Computed values

compound; case; functional; remark; log10(R_Ru(0001)/R_SiO2) for uptake at 150 °C
bare Ru(0001) surface relative to amorphous SiO2 with 4.1 OH nm⁻²; "initial uptake of tricarbonyl(trimethylenemethane)ruthenium after the inhibitor 1-hexyne (100 Pa; a full layer wherever it stays), p_precursor = 10 Pa"; transition-state theory on optB88-vdW//r²SCAN+rVV10 (no better than guessing on published processes); "r2SCAN+rVV10 missed its lab check on sticking probabilities; first steps on ideal surfaces, not a film's selectivity; one patch of a glass that a learned potential made; the reference surface relaxed to a lower form; the slab has a lower form; this approach missed its lab check on selectivity; uptake on Ru(0001) may be too low"; -88.0